Calculated properties

a dielectric-dependent hybrid with spin–orbit coupling run on junction between β-Al0.5In0.25Ga1.25O3 and β-AlGaO3 on a (010) β-Al0.5In0.25Ga1.25O3 substrate finished: conduction band offset ΔEc (positive if lower in β-Al0.5In0.25Ga1.25O3) = 0.832 eV, calculated Eg(β-Al0.5In0.25Ga1.25O3) = 5.135 eV, calculated Eg(β-AlGaO3) = 6.057 eV
r2SCAN+rVV10 run on film of orthorhombic MgTi2O5(001) on orthorhombic MoO3(100) finished: interfacial work of separation = 0.31 J/m², shortest distance across the interface = 2.16 Å, interface dipole = -0.93 eV
r2SCAN+rVV10 run on R-3m SrCN2(01-12) on P63/mmc SrCuAs(10-10) finished: interfacial work of separation = 0.51 J/m², shortest distance across the interface = 2.04 Å, interface dipole = -1.05 eV
r2SCAN with hybrid band edges run on interface between amorphous Ca0.6La0.4O1.2 and Si (remark: a learned potential made the glass; this method failed its lab check) finished: electron tunneling barrier = 1.303 eV, hole tunneling barrier = 2.262 eV
HSE06 with spin–orbit coupling run on junction between GaAs1−xPx (x = 0.4375) and In0.0625Al0.8125Ga0.125P on a (001) GaP substrate finished: conduction band offset ΔEc (positive if lower in GaAs0.5625P0.4375) = -0.479 eV, valence band offset ΔEv (positive if lower in In0.0625Al0.8125Ga0.125P) = 0.877 eV, calculated Eg(GaAs0.5625P0.4375) = 1.764 eV, calculated Eg(In0.0625Al0.8125Ga0.125P) = 2.162 eV
r²SCAN run on AlN(0001) covered by HfGa3 finished: interfacial energy = 1.69 J/m²
r2SCAN+rVV10 with HSE06 band edges run on I41md NbP(101) on P3121 BaZnO2(10-10) (remark: this method failed a lab check: a barrier's change between two metals on one substrate) finished: n-type barrier height = 0.49 eV, p-type barrier height = 3.49 eV
r2SCAN+rVV10 run on film of tetragonal ZnGeAs2(101) on tetragonal CuGaSe2(101), fit 2 (remark: this method missed its lab check) finished: valence band offset ΔEv (positive if lower in CuGaSe2) = 0.07 eV, conduction band offset ΔEc (positive if lower in CuGaSe2) = 0.09 eV